First-principles data

crystal	space group	case	functional	remark	result
Hf5Zr5Pt6	Amm2, orthorhombic	-	PBEsol	-	volume per atom 19.0 Å3/atom
half-Heusler TiCoSb	F-43m, cubic	[110] axis strained uniaxially by -1.2%	GW (G0W0 from PBE)	-	calculated minimum direct band gap 2.035 eV
Fe2HgCd	Fm-3m, cubic	-	revTPSS	not the ground state; doubtful: it includes the strain energy of another functional's geometry	ΔHf 0.53 eV per atom
CoRhNiAl3	P3m1, trigonal	-	WC	-	magnetic moment per atom 0.09 μB per atom
YReFe2Si2	Cmmm, orthorhombic	-	PBE	-	ρ_calc 8.186 g/cm^3; average nearest-neighbour interatomic distance 2.497 Å; cell length a 5.096 Å; unit-cell edge length b 9.418 Å; c 3.744 Å; average nearest-neighbor distance at the 8-coordinate Fe site 2.487 Å
SnBiSbSe4	-	ultrathin sheet	r2SCAN	doubtful	ionisation energy 5.66 eV
MgZnSe2	P3m1	-	PBE	-	volume per atom 25.3 Å3/atom
CaZnO2	R-3m, rhombohedral	at 12 GPa	PBEsol	-	calculated minimum direct band gap 3.659 eV